{"formula": "CHCHC(a) → CCHC(a) + H(a) on the Rh(111) surface with a preadsorbed nitrogen density of 4.0 atoms/nm²", "case": "cell cross-section 1.01 nm^2", "xc": "harmonic transition-state theory on r2SCAN+rVV10//rev-vdW-DF2", "remark": "the same calculation in rev-vdW-DF2 missed its lab check on clean surfaces' barriers; the layer rearranges into a higher form than its reference, and a lower one may exist; the slab's lower magnetic state isn't used", "log10 of the forward rate constant in s⁻¹ (200 °C)": 4.6, "log10 of the forward rate constant in s⁻¹ (300 °C)": 6.1, "log10 of the forward rate constant in s⁻¹ (400 °C)": 7.2, "log10 of the backward rate constant in s⁻¹ (300 °C, per site at unit coverages)": 9.8}
{"formula": "reaction CH2C(C)C(C)CHO* + O* → CH2C(C)C(C)CO* + OH* on the Ru(0001) surface", "xc": "harmonic transition-state theory on optB88-vdW//rev-vdW-DF2", "remark": "the same calculation in rev-vdW-DF2 missed its lab check on barriers", "log10 of the forward rate constant in s⁻¹ (200 °C, per site at unit coverages)": -4.4, "log10 of the forward rate constant in s⁻¹ (300 °C, per site at unit coverages)": -1.3, "log10 of the forward rate constant in s⁻¹ (400 °C, per site at unit coverages)": 0.9, "log10 of the backward rate constant in s⁻¹ (300 °C, per site at unit coverages)": 5.0}
{"formula": "*AlH(N(CH3)3) → *Al(N(CH3)3) + *H step on copper (111)", "xc": "harmonic transition-state theory on rev-vdW-DF2", "remark": "this method missed its lab check on barriers", "log10 of the forward rate constant in s⁻¹ (200 °C)": 10.0, "log10 of the forward rate constant in s⁻¹ (300 °C)": 10.5, "log10 of the forward rate constant in s⁻¹ (400 °C)": 10.8, "log10 of the backward rate constant in s⁻¹ (300 °C, per site at unit coverages)": 11.5}
{"formula": "the reaction SiH* → H* + Si* on Ir(111)", "xc": "harmonic transition-state theory on optB88-vdW//rev-vdW-DF2", "remark": "the same calculation in rev-vdW-DF2 missed its lab check on barriers; the saddle is mainly another motion than the bond's breaking", "log10 of the forward rate constant in s⁻¹ (200 °C)": 5.9, "log10 of the forward rate constant in s⁻¹ (300 °C)": 7.1, "log10 of the forward rate constant in s⁻¹ (400 °C)": 8.0, "log10 of the backward rate constant in s⁻¹ (300 °C, per site at unit coverages)": 7.0}
{"formula": "reaction cyclo[CH(SiCl)CHCHCHCH]* → (Cp)* + SiCl* on Si-terminated NiSi2(111)", "xc": "harmonic transition-state theory on rev-vdW-DF2", "remark": "this method missed its lab check on barriers", "log10 of the forward rate constant in s⁻¹ (200 °C)": 6.8, "log10 of the forward rate constant in s⁻¹ (300 °C)": 8.1, "log10 of the forward rate constant in s⁻¹ (400 °C)": 9.1, "log10 of the backward rate constant in s⁻¹ (300 °C, per site at unit coverages)": 8.9}
{"formula": "reaction Al(C2H5)(Cp)* → Al(Cp)* + C2H5* on Al-terminated Al3Ti(110)", "xc": "harmonic transition-state theory on optB88-vdW//rev-vdW-DF2", "remark": "the same calculation in rev-vdW-DF2 missed its lab check on barriers; the saddle has no imaginary mode on a rigid slab", "log10 of the forward rate constant in s⁻¹ (200 °C)": 11.5, "log10 of the forward rate constant in s⁻¹ (300 °C)": 11.7, "log10 of the forward rate constant in s⁻¹ (400 °C)": 11.8, "log10 of the backward rate constant in s⁻¹ (300 °C, per site at unit coverages)": 11.1}
{"formula": "decomposition of surface-bound SiH2F to surface-bound SiH2 and fluorine adatom on Mo(110)", "xc": "harmonic transition-state theory on rev-vdW-DF2", "remark": "this method missed its lab check on barriers", "log10 of the forward rate constant in s⁻¹ (200 °C)": 3.6, "log10 of the forward rate constant in s⁻¹ (300 °C)": 5.1, "log10 of the forward rate constant in s⁻¹ (400 °C)": 6.2, "log10 of the backward rate constant in s⁻¹ (300 °C, per site at unit coverages)": 6.6}
{"formula": "scission of chemisorbed Nb(CH2) into adsorbed Nb and adsorbed CH2 on Si-terminated NbSi2(10-12)", "xc": "harmonic transition-state theory on RPBE//rev-vdW-DF2", "log10 of the forward rate constant in s⁻¹ (200 °C)": 4.5, "log10 of the forward rate constant in s⁻¹ (300 °C)": 6.0, "log10 of the forward rate constant in s⁻¹ (400 °C)": 7.0}
{"formula": "reaction Si3H8* → SiH3SiH2* + SiH3* on Si-terminated tetragonal MoSi2(112) precovered with 12.1 O per nm²", "case": "cell cross-section 1.24 nm^2", "xc": "harmonic transition-state theory on rev-vdW-DF2", "remark": "this method missed its lab check on clean surfaces' barriers; the surface itself rearranges; the layer has a lower arrangement that the search missed; may include a further rebuilding of the surface; a lower path, on which other bonds change too, may exist; only an estimate, as no saddle converged", "log10 of the forward rate constant in s⁻¹ (200 °C)": -0.5, "log10 of the forward rate constant in s⁻¹ (300 °C)": 1.7, "log10 of the forward rate constant in s⁻¹ (400 °C)": 3.3, "log10 of the backward rate constant in s⁻¹ (300 °C, per site at unit coverages)": 4.0}
{"formula": "elementary step *SiF3 → *SiF2 + *F on the Si/Ti-terminated (131) facet of TiSi2 (C54 structure, a < b < c)", "xc": "harmonic transition-state theory on r2SCAN+rVV10//rev-vdW-DF2", "remark": "the same calculation in rev-vdW-DF2 missed its lab check on barriers", "log10 of the forward rate constant in s⁻¹ (200 °C)": 10.9, "log10 of the forward rate constant in s⁻¹ (300 °C)": 11.2, "log10 of the forward rate constant in s⁻¹ (400 °C)": 11.5, "log10 of the backward rate constant in s⁻¹ (300 °C, per site at unit coverages)": 7.3}
{"formula": "PH2(ads) → PH(ads) + H(ads) on IrAl(110) with mixed Al/Ir termination", "xc": "harmonic transition-state theory on optB88-vdW//rev-vdW-DF2", "remark": "the same calculation in rev-vdW-DF2 missed its lab check on barriers; the saddle is mainly another motion than the bond's breaking", "log10 of the forward rate constant in s⁻¹ (200 °C)": 6.3, "log10 of the forward rate constant in s⁻¹ (300 °C)": 7.6, "log10 of the forward rate constant in s⁻¹ (400 °C)": 8.5, "log10 of the backward rate constant in s⁻¹ (300 °C, per site at unit coverages)": 5.6}
{"formula": "the reaction AlFI* → AlF* + I* on Al-terminated γ-TiAl(110)", "xc": "harmonic transition-state theory on r2SCAN+rVV10//rev-vdW-DF2", "remark": "the same calculation in rev-vdW-DF2 missed its lab check on barriers; the slab's lower magnetic state isn't used", "log10 of the forward rate constant in s⁻¹ (200 °C)": 9.5, "log10 of the forward rate constant in s⁻¹ (300 °C)": 10.1, "log10 of the forward rate constant in s⁻¹ (400 °C)": 10.5, "log10 of the backward rate constant in s⁻¹ (300 °C, per site at unit coverages)": 12.1}